{"compound": "La2AgSi2", "space_group": "P4/mbm", "system": "neutral Ag-on-Si antisite, 30-atom cell", "method": "DFT (PBEsol)", "near-Fermi-level density of states (DOS, window half-width ≈ 0.4 eV) [states/eV per atom]": 0.639}
{"compound": "NiSiP₂", "space_group": "P3m1, #156", "system": "Sn_Si, 11.1% Sn-doped", "method": "r2SCAN+SOC", "near-Fermi-level density of states (DOS, window half-width ≈ 0.4 eV) [states/eV per atom]": 0.363}
{"compound": "YZn₆Ga₂", "space_group": "P4/mmm, #123", "system": "V_Y (q = 0), supercell of 36 atoms", "method": "DFT (r2SCAN)", "remark": "doubtful", "near-Fermi-level density of states (DOS, window half-width ≈ 0.4 eV) [states/eV per atom]": 0.245}
{"compound": "FeNbF₆", "space_group": "Fm3̄m, #225", "system": "Fe_Nb (q = 0), supercell of 32 atoms", "method": "DFT (r2SCAN)", "remark": "doubtful: the run may have ended in a false, metastable or unconverged electronic or spin state", "near-Fermi-level density of states (DOS, window half-width ≈ 0.4 eV) [states/eV per atom]": 0.460, "spin polarisation in the vicinity of the Fermi level [%]": -99.78}
{"compound": "orthorhombic Cr₂B", "method": "WC", "near-Fermi-level density of states (DOS, window half-width ≈ 0.4 eV) [states/eV per atom]": 0.809}
{"compound": "MgPt₂Zn₂Ga₂", "space_group": "R3̄m, #166", "method": "v2-sregTM", "near-Fermi-level density of states (DOS, window half-width ≈ 0.4 eV) [states/eV per atom]": 0.266}
{"compound": "Ta4Mo3Ir", "space_group": "Pmmm", "system": "neutral Ta vacancy (next to 8 Mo), 32-atom cell", "method": "DFT (r2SCAN)", "near-Fermi-level density of states (DOS, window half-width ≈ 0.4 eV) [states/eV per atom]": 0.625}
{"compound": "Hf2Ti3C4", "space_group": "C2/m", "method": "hybrid DFT (HSE06)", "near-Fermi-level density of states (DOS, window half-width ≈ 0.4 eV) [states/eV per atom]": 0.204}
{"compound": "ordered Hf₀.₅Zr₀.₅Re₂", "space_group": "P6₃mc, #186", "method": "AM05", "near-Fermi-level density of states (DOS, window half-width ≈ 0.4 eV) [states/eV per atom]": 0.901}
{"compound": "Hf₂Mo₄CN₅", "space_group": "C2, #5", "method": "hybrid DFT (HSE06)", "near-Fermi-level density of states (DOS, window half-width ≈ 0.4 eV) [states/eV per atom]": 0.295}
{"compound": "RuNi₄Si₁₀", "space_group": "C2/m, #12", "system": "Co_Ni (site 2 of 2), substituted fraction x = 1/12", "method": "DFT (r2SCAN)", "near-Fermi-level density of states (DOS, window half-width ≈ 0.4 eV) [states/eV per atom]": 0.227}
{"compound": "C15 TaCo₂", "space_group": "Fd3̄m, #227", "method": "OFR2", "near-Fermi-level density of states (DOS, window half-width ≈ 0.4 eV) [states/eV per atom]": 1.442, "spin polarisation in the vicinity of the Fermi level [%]": -16.97, "largest local magnetic moment (spin contribution) [Bohr magnetons]": 0.406}
{"compound": "Ca₂Au₂PSb", "space_group": "P3m1, #156", "method": "vdW-DF-C09", "remark": "doubtful", "near-Fermi-level density of states (DOS, window half-width ≈ 0.4 eV) [states/eV per atom]": 0.258}
{"compound": "Sr₅Al₅Sn", "space_group": "P6̄m2, #187", "system": "V_Al (q = 0) (6-fold site), supercell of 44 atoms", "method": "r2SCAN+SOC", "near-Fermi-level density of states (DOS, window half-width ≈ 0.4 eV) [states/eV per atom]": 0.329}
{"compound": "PdIn", "space_group": "C2/m", "method": "DFT (PBEsol)", "near-Fermi-level density of states (DOS, window half-width ≈ 0.4 eV) [states/eV per atom]": 0.367}
{"compound": "Ti₂AlC MAX phase", "method": "SOGGA", "near-Fermi-level density of states (DOS, window half-width ≈ 0.4 eV) [states/eV per atom]": 0.396}
{"compound": "CoCu₂Al₂", "space_group": "I4mm, #107", "system": "Mn_Co, substituted fraction x = 1/5", "method": "hybrid DFT (HSE06)", "near-Fermi-level density of states (DOS, window half-width ≈ 0.4 eV) [states/eV per atom]": 0.234, "spin polarisation in the vicinity of the Fermi level [%]": -24.47, "total spin moment per cell [Bohr magnetons]": 9.047, "largest local magnetic moment (spin contribution) [Bohr magnetons]": 3.916}
{"compound": "Sb₅Se₈", "space_group": "F4̄3m, #216", "system": "S_Se (3-fold site), substituted fraction x = 1/32", "method": "hybrid DFT (HSE06)", "remark": "doubtful: the cells may differ in a second way, such as a distortion that only some of them made, so their differences needn't come from the stated change", "near-Fermi-level density of states (DOS, window half-width ≈ 0.4 eV) [states/eV per atom]": 0.152}
{"compound": "YFeSi", "space_group": "P4/nmm, #129", "system": "V_Y (q = 0), supercell of 24 atoms", "method": "DFT-LDA", "near-Fermi-level density of states (DOS, window half-width ≈ 0.4 eV) [states/eV per atom]": 0.867}
{"compound": "Nb₂VWC₃", "space_group": "R3m, #160", "system": "Nb_W (q = 0), supercell of 28 atoms", "method": "hybrid DFT (HSE06)", "near-Fermi-level density of states (DOS, window half-width ≈ 0.4 eV) [states/eV per atom]": 0.245}
{"compound": "VSe2", "space_group": "P63/mmc", "system": "neutral N interstitial, 36-atom cell", "method": "r2SCAN+D3(BJ)-ATM", "near-Fermi-level density of states (DOS, window half-width ≈ 0.4 eV) [states/eV per atom]": 0.419, "spin polarisation in the vicinity of the Fermi level [%]": 42.39, "total spin moment per cell [Bohr magnetons]": 9.262, "largest local magnetic moment (spin contribution) [Bohr magnetons]": 1.232}
{"compound": "MgFeBi2O6", "space_group": "R3", "system": "Sn substituting for Bi (site 2 of 2), 1 in 8", "method": "DFT (PBEsol)", "near-Fermi-level density of states (DOS, window half-width ≈ 0.4 eV) [states/eV per atom]": 0.283, "spin polarisation in the vicinity of the Fermi level [%]": -89.10, "total spin moment per cell [Bohr magnetons]": 11, "largest local magnetic moment (spin contribution) [Bohr magnetons]": 3.785}
{"compound": "Sc₆Te₅BrS₆", "space_group": "Imm2, #44", "system": "intermediate pair", "method": "hybrid DFT (HSE06)", "near-Fermi-level density of states (DOS, window half-width ≈ 0.4 eV) [states/eV per atom]": 0.250}
{"compound": "Ti₂TaMoAl₈", "space_group": "Pmm2, #25", "method": "DFT (PBEsol)", "near-Fermi-level density of states (DOS, window half-width ≈ 0.4 eV) [states/eV per atom]": 0.532}
{"compound": "LaScNi₂Ga₂", "space_group": "P3̄m1, #164", "system": "V_Sc (q = 0), supercell of 24 atoms", "method": "hybrid DFT (HSE06)", "near-Fermi-level density of states (DOS, window half-width ≈ 0.4 eV) [states/eV per atom]": 0.622}
{"compound": "BeCu", "space_group": "Pm3̄m, #221", "system": "Fe_Be, substituted fraction x = 1/16", "method": "DFT (r2SCAN)", "near-Fermi-level density of states (DOS, window half-width ≈ 0.4 eV) [states/eV per atom]": 0.289, "spin polarisation in the vicinity of the Fermi level [%]": -13.53, "total spin moment per cell [Bohr magnetons]": 2.463, "largest local magnetic moment (spin contribution) [Bohr magnetons]": 2.749}
{"compound": "Mg2YPd5", "space_group": "I4/mmm", "method": "hybrid DFT (HSE06)", "near-Fermi-level density of states (DOS, window half-width ≈ 0.4 eV) [states/eV per atom]": 0.265}
{"compound": "Sc₃GeTe₂", "space_group": "C2/c, #15", "system": "Ni_Ge, substituted fraction x = 1/6", "method": "hybrid DFT (HSE06)", "near-Fermi-level density of states (DOS, window half-width ≈ 0.4 eV) [states/eV per atom]": 0.295}
{"compound": "Hf₄AuGeC₂", "space_group": "Amm2, #38", "method": "DFT (r2SCAN)", "near-Fermi-level density of states (DOS, window half-width ≈ 0.4 eV) [states/eV per atom]": 0.416}
{"compound": "IrCuO₄", "space_group": "I4₁md, #109", "system": "V_O (q = 0) (next to 1 Cu and 2 Ir), supercell of 24 atoms", "method": "DFT (PBEsol)", "near-Fermi-level density of states (DOS, window half-width ≈ 0.4 eV) [states/eV per atom]": 0.638}
{"compound": "Hf₂Zr₅TaON₇", "space_group": "P1, #1", "system": "close dopant pair", "method": "DFT (r2SCAN)", "near-Fermi-level density of states (DOS, window half-width ≈ 0.4 eV) [states/eV per atom]": 0.304}
{"compound": "Ca3Mg8La", "space_group": "R3m", "system": "Mn substituting for Mg (site 1 of 4), 1 in 32", "method": "HISS", "near-Fermi-level density of states (DOS, window half-width ≈ 0.4 eV) [states/eV per atom]": 0.575, "spin polarisation in the vicinity of the Fermi level [%]": -1.35, "total spin moment per cell [Bohr magnetons]": 4.492, "largest local magnetic moment (spin contribution) [Bohr magnetons]": 4.867}